Simulation summary

the perovskite polymorph of LaScO3 (single-domain P21/m film, (001) orientation, biaxial strain of -1%, a ≤ b in pseudocubic notation, fixed cell at 0 K) was studied in PBEsol (remark: not checked against measurements), where its permittivity between fields of ±1 MV/cm (normal to the film) equals 32.8, its polarization induced by 1 MV/cm (normal to the film) equals 2.81 μC/cm² and its energy density stored at 1 MV/cm (normal to the film) equals 1.42 J/cm³. hydrogen interstitial (H_i) in a-In-Ga-Zn-O with In:Ga:Zn = 3:1:2 (sample #3, 168 atoms) was studied in HSE06 (remark: a learned potential made the glass; not checked against measurements; the RPA puts such levels lower in energy; the trap may ionise in a larger cell), where its transition level below conduction band (+1/-1, between each charge's most stable site) equals -0.77 eV. the reaction Al(CH3CH(CH2)CH3)Cl* → Al(CH3CH(CH2)CH3)* + Cl* on Al-terminated γ-TiAl(110) was studied in rev-vdW-DF2 (remark: this method missed its lab check), where its activation barrier from the adsorbed reactant equals 0.16 eV. A surface Ru atom (bonded to 9 Ru, and to 2 O of the adsorbate; 0.1 Å above the adsorbate-free surface's top heavy atom) beside reacted O2 (split into 2 × O (on Ru)) on adsorbate-free Ru(0001) (adsorbed at a surface density of 0.99 × 10¹⁴ per cm²) was studied in r2SCAN+rVV10 (remark: other products may be lower), where its shortest bond length Ru-Ru equals 2.61 Å, its longest bond length Ru-Ru equals 2.84 Å, its shortest bond length Ru-O (to the adsorbate) equals 2.02 Å and its longest bond length Ru-O (to the adsorbate) equals 2.03 Å. substitutional Cl on one Al site 2.9 Å below the Al-terminated NiAl(100) surface was studied in r2SCAN+rVV10 on rescaled rev-vdW-DF2 geometries (remark: the same calculation in rev-vdW-DF2 missed its lab check on pure metals; the clean slab may be magnetic; run without spin, though it may be magnetic), where its substitution energy (Cl taken from gaseous HCl minus ½ H2, Al returned to solid Al) equals 4.61 eV. Within transition-state theory on optB88-vdW//r2SCAN+rVV10, bis(ethylbenzene)molybdenum adsorbed on a full inhibitor layer of (dimethylamino)trimethylsilane (bound by SiMe3(NMe2) + H* → SiC3H9* + C2H7N; 2.8 per nm²) on amorphous SiO2 with 4.1 OH per nm² (1.45 nm² cell, gas at 10 Pa) (remark: not checked against measurements; one patch of a glass that a learned potential made; the slab has a lower form; with estimated vibrations) is found to have a log10 of the equilibrium fractional coverage by the intact molecule, ignoring reactions (250 °C) of -6.0. Within rev-vdW-DF2, splitting of chemisorbed SiFI3 into adsorbed SiFI2 and an iodine adatom on Si-terminated CoSi2(111) (remark: this method missed its lab check) is found to have an activation barrier from the adsorbed reactant of 0.56 eV and an energy of the transition state relative to the gas-phase reactant of -0.10 eV. Within r2SCAN+rVV10, the band of the umbrella of SiH3 bonded to Ge (2 modes per cell) at the reacting site after the step Si2H6(g) → SiH3* + SiH3* (at neighbouring atoms of two dimers in one row (bare Ge and bare Ge)) on otherwise H-covered Si(001)-2×1 (2.4 nm² cell) (remark: the product may have lower forms) is found to have a harmonic wavenumber (intensity-weighted mean) of 864 cm-1 and a harmonic wavenumber with D in place of H of 640 cm-1. The reaction Si-H* + PH3 → Si-PH2* + H2 on Si0.5Ge0.5(100)-(2×1), with one H on each dimer atom (1.22 nm² cell) was studied in optB88-vdW//r2SCAN+rVV10 (remark: r2SCAN+rVV10 missed its lab check on barriers; one random arrangement of the alloy), where its activation barrier (from the adsorbed state) equals 2.11 eV and its transition-state energy (relative to the separated reactants) equals 1.82 eV. Within rev-vdW-DF2, solid Y(C9H19N2)(C5Me5)2 (C9H19N2 has SMILES CCC(=NC(C)C)[N-]C(C)C) (molecular crystal, space group P21/c, 4 formula units per primitive cell) is found to have a density of 1.236 g/cm³ and a lattice constant along the unique axis of 25.818 Å. Within HSE06 (partly with r2SCAN force constants) + T-matrix and Boltzmann transport, a tantalum-for-aluminum substitution in wurtzite AlN (P6_3mc) (neutral charge state, spin moment 2 μB, defect density 1×10²⁰ cm⁻³, orientationally averaged) (remark: the same calculation in r2SCAN missed its lab check; leaves out scattering by the defect's spin or reorientation) is found to have a lattice thermal conductivity at 300 K (with only the defect's mass change) of 122 W/(m K) and a lattice thermal conductivity at 300 K (with only the defect's force-constant change) of 200 W/(m K). Within CCSD(T)//ωB97X-D3(BJ), the gas-phase dissociative ionization e⁻ + GeH2Et → GeH2 + C2H5⁺ + 2 e⁻ (remark: not checked against measurements) is found to have a thermochemical threshold energy at 0 K of 10.10 eV. A free-standing (110) nanofilm (thickness 2.95 nm) of RuAl (Pm-3m) (at 300 K, for charge transport in the [001] direction in a slab of 14 atomic planes) was studied in PBEsol + non-self-consistent spin-orbit coupling on rescaled r2SCAN geometries (remark: not checked against measurements; functionals differ widely on its moments), where its ballistic conductance per width (Fermi level shifted by -0.2 eV) equals 45.3 G₀/nm, its ballistic conductance per width (Fermi level shifted by -0.1 eV) equals 44.9 G₀/nm, its ballistic conductance per width (Fermi level shifted by +0.1 eV) equals 42.8 G₀/nm and its ballistic conductance per width (Fermi level shifted by +0.2 eV) equals 38.5 G₀/nm. a single Cu adatom at an A-type step on Cu(111) with Ru in every other edge site was studied in transition-state theory on RPBE with PBEsol's prefactor (remark: the same calculation in r2SCAN+rVV10 missed its lab check on barriers; the added element's arrangement is assumed; the prefactor is assumed, and may be tenfold off), where its rate per path of descending the step by exchange (25 °C) equals 4.5e+09 s⁻¹, its rate per path of descending the step by exchange (100 °C) equals 1.5e+10 s⁻¹ and its rate per path of descending the step by exchange (250 °C) equals 6.1e+10 s⁻¹. The ligand transfer F* + Si(CH3)4 → CH3* + SiF(CH3)3, which hands CH3 to a top Sc atom (originally bonded to 5 F) on ScF3(100) surface at its five-coordinated site (lateral cell area of 1.62 nm²) was studied in rev-vdW-DF2//r2SCAN+rVV10 (remark: r2SCAN+rVV10 missed its lab check on barriers), where its activation barrier (from the adsorbed state) equals 1.89 eV, its transition-state energy (relative to the separated reactants) equals 1.20 eV and its reverse barrier (from the adsorbed products) equals 0.87 eV. gaseous SnCl3(dmae) (name: trichloro(2-dimethylaminoethoxo)tin) was studied in binary-encounter-Bethe (BEB) theory on Hartree-Fock orbitals with an ωB97M-V threshold (remark: not checked against measurements), where its electron-impact ionization rate coefficient (Maxwellian electrons, kT = 2 eV) equals 3.6e-16 m³/s, its electron-impact ionization rate coefficient (Maxwellian electrons, kT = 3 eV) equals 3.6e-15 m³/s, its electron-impact ionization rate coefficient (Maxwellian electrons, kT = 5 eV) equals 2.7e-14 m³/s and its electron-impact ionization rate coefficient (Maxwellian electrons, kT = 10 eV) equals 1.6e-13 m³/s. a freestanding (111)-oriented HfO2 thin film 2 cation layers thick, cut from the ferroelectric orthorhombic Pca2_1 phase (polar along c, unpassivated, lateral cell optimized, areas and face polarities as cut) was studied in HSE06 on r2SCAN+rVV10 geometries (remark: not checked against measurements; the film left that phase as it relaxed, and what it became depends on the search), where its excess energy per surface area (mean of both faces, relative to the crystal) equals 0.850 J/m², its energy relative to the bulk monoclinic (P21/c) phase equals 668.4 meV per cation and its vacuum level at the polarization's positive face minus that at its negative face equals 0.00 eV. Within PBE0-D3(BJ)/SMD//B3LYP-D4, the aqueous oxidation of the Si-Si bond of Si(SiH3)2(OH)-SiH3 (a cluster model of silicon) by H2O2 with NH3 (3 further explicit waters, etchant at 1 mol/L, its parts already together, multistep oxidation) (remark: this method missed its lab check) is found to have a Gibbs energy barrier at 25 °C (largest rise from the reactants or any minimum reached first) of 56.9 kJ/mol and a log10 of the Eyring rate per bond in s⁻¹ (25 °C, 1 mol/L of preassociated etchant) of 2.8. Ga on Zn's site next to a vacancy of Zn in wurtzite ZnO (P63mc) (charge 0, spin 1/2, about C1 symmetry, nucleus: Ga with 4 O at 1.80 to 1.90 Å, part of the defect, 4.77 Å from the atom with the most spin) was studied in HSE06 (remark: the isotropic part lacks core polarization), where its isotropic ⁶⁹Ga hyperfine coupling a equals -0.76 MHz and its axial ⁶⁹Ga hyperfine coupling b (A∥ = a + 2b) equals 0.15 MHz. cubic SiC (3C, F-43m) doped with 4.5×10²⁰ cm⁻³ Ge (0.926% of the C sites) (r2SCAN cell size and shape kept as before doping, periodically spaced neutral dopants, local point group -43m) was studied in r²SCAN (remark: not checked against measurements), where its mean nearest-neighbor distance of Ge equals 2.166 Å, its displacement of Ge from the lattice site equals 0.00 Å and its mean nearest-neighbor distance of the replaced atom in the undoped host equals 1.887 Å. Within DD-PBE0, low-density amorphous InGaZnO4 (mass density 4.75 g/cm³) containing an H_i defect (remark: a learned potential made the glass; not checked against measurements) is found to have a standard deviation over samples of the transition level (+1/-1, between each charge's most stable site, counting only the hydride at -1) of 0.12 eV and a standard deviation over samples of the transition level (+1/-1, between each charge's most stable site) of 0.13 eV. polar o-ZrO2 with 6.25% of the cations replaced by Ti ((111) film, +1% biaxial strain, one Zr30Ti2O64 SQS) was studied in r2SCAN+rVV10, where its mean Born effective charge of Ti equals 5.34 e, its mean Born effective charge of Zr equals 5.39 e and its mean Born effective charge of O equals -2.70 e. B on Si's site next to Ti on Si's site in β-Si3N4 (P63/m) (charge -1, Cs symmetry, local vibrational mode: the 2nd highest of 3, in a phonon gap) was studied in r²SCAN, where its share of the mode's kinetic energy (on an N 1.61 Å from the defect's B) equals 0.27, its share of the mode's kinetic energy (on an N 1.60 Å from the defect's B) equals 0.25, its share of the mode's kinetic energy (on the defect's B) equals 0.14 and its share of the mode's kinetic energy (on an N 1.67 Å from the defect's B) equals 0.04. Within ωB97M(2) with measured sublimation enthalpies, the reaction Rh(EtCp)(cod)(g) + 0.9911 chd(g) → Rh(s) + 2.743 cyclo[C(CHCH3)CHCHCHCH](g) + 1.746 CH4(g) (chd: 1,3-cyclohexadiene, cod: 1,5-cyclooctadiene) (remark: the same calculation in ωB97M-V missed its lab check) is found to have a reaction enthalpy at 298 K of 1.58 eV. Mo(CH3NCH2)* → Mo* + CH3NCH2* on Si-terminated MoSi2(112) in its tetragonal structure was studied in RPBE//rev-vdW-DF2 (remark: no saddle was found on the path), where its energy of the proposed path's top above the adsorbed reactant equals 1.36 eV. Within HSE06 on r2SCAN geometries, an O atom (bonded to 1 In and 2 Ga; to 2 In and 1 Ga without the defect; 3.04 Å from the defect) at an O vacancy (charge +2; the missing O was bonded to 1 In and 2 Ga; nearest metals Ga at 1.9 Å, In at 2.5 Å, Ga at 2.7 Å, In at 3.4 Å and Ga at 3.5 Å) in non-crystalline In-Ga oxide of metal composition In:Ga = 1:1 (remark: such values missed their lab check; a learned potential made the glass; includes a lasting rearrangement of the glass; the sign means little, as η is near 1) is found to have a quadrupole coupling C_Q of ¹⁷O of 3.73 MHz. Within a collision-limit estimate on PBE0-D3(BJ), the gas-phase reaction Cr(CO)5(thf) → Cr(CO)4(thf) + CO (thf: tetrahydrofuran) (remark: not checked against measurements) is found to have a log10 of an upper bound on the high-pressure rate constant in s⁻¹ (200 °C) of 2.2, a log10 of an upper bound on the high-pressure rate constant in s⁻¹ (300 °C) of 5.0 and a log10 of an upper bound on the high-pressure rate constant in s⁻¹ (400 °C) of 7.0. Within scalar-relativistic MP2, the silicon–germanium neutral-atom pair in isolation (lowest-lying state found, central collision (b = 0), energy in the centre-of-mass frame) (remark: not checked against measurements) is found to have a distance of closest approach (at 1 eV) of 1.660 Å, a distance of closest approach (at 3 eV) of 1.579 Å, a distance of closest approach (at 10 eV) of 1.412 Å, a distance of closest approach (at 30 eV) of 1.186 Å, a distance of closest approach (at 100 eV) of 0.909 Å and a distance of closest approach (at 300 eV) of 0.693 Å. the reaction AlH(N(CH3)3)* → Al(N(CH3)3)* + H* on Al-terminated θ-CuAl2(001) was studied in harmonic transition-state theory on r2SCAN+rVV10//rev-vdW-DF2 (remark: the same calculation in rev-vdW-DF2 missed its lab check on barriers; the surface itself rearranges), where its log10 of the forward rate constant in s⁻¹ (200 °C) equals 7.5, its log10 of the forward rate constant in s⁻¹ (300 °C) equals 8.4, its log10 of the forward rate constant in s⁻¹ (400 °C) equals 9.1 and its log10 of the backward rate constant in s⁻¹ (300 °C, per site at unit coverages) equals 10.3. Within optB88-vdW//rev-vdW-DF2, the elementary step *CH3CH2CH3 → *CH3CHCH3 + *H on the Si/Ti-terminated (131) facet of TiSi2 (C54 structure, a < b < c) (remark: the same calculation in rev-vdW-DF2 missed its lab check) is found to have an activation barrier from the adsorbed reactant of 0.93 eV and an energy of the transition state relative to the gas-phase reactant of 0.20 eV. electron-impact ion-pair formation from gas-phase P(O)H2 giving P(O)H⁺ and H⁻ was studied in PBE0-D3(BJ)//ωB97X-D3(BJ) (remark: not checked against measurements), where its thermochemical threshold energy at 0 K equals 11.85 eV. An O atom (of a hydroxyl; neighbours Zn at 2.09 Å (which has 4 O), In at 2.32 Å (6 O), In at 2.39 Å (5 O); H at 0.968 Å; 0.97 Å from the defect) at interstitial H (charge +1; as a hydroxyl; nearest metals Zn at 2.6 Å, In at 2.7 Å, In at 2.7 Å, In at 2.9 Å and Zn at 2.9 Å) in a-InGaZnO (In:Ga:Zn = 5:1:6) was studied in LAK on r2SCAN geometries (remark: such values missed their lab check; a learned potential made the glass), where its quadrupole coupling C_Q of ¹⁷O equals -7.18 MHz and its field-gradient asymmetry η equals 0.36.